Simulation summary

## Nb2AsP [Imm2], +1% biaxial strain in the (001) plane
RPBE results
volume: 17 Å³ per atom